Calculations on a surface Al atom (bonded to 3 O, and to C of the adsorbate; 0.6 Å above the adsorbate-free surface's top heavy atom; one of 2 alike) beside reacted AlEt3 (split into C2H5Al (on O) and 2 × C2H5 (on Al)) on bare α-Al2O3(0001) (coverage 0.73 per nm²) with PBEsol ΔSCF on r2SCAN+rVV10 geometries (remark: its lab check passed, but had no case like this; other products may be lower) yield a core-level Al 2p3/2 binding-energy shift (relative to the substrate's own line) of -1.07 eV.